compound; symmetry; functional; occupation n_5p per Cs atom; DOS-weighted average of E − E_VBM over occupied Cs 5p states [eV]; occupation n_3d per Sc atom; occupation n_5s per Te atom; DOS-weighted average of E − E_VBM over occupied Te 5s states [eV]; occupation n_5p per Te atom
CsScTeSe; R3m; r²SCAN+rVV10; 6.0; -9.30; 1.6; 1.8; -10.41; 4.9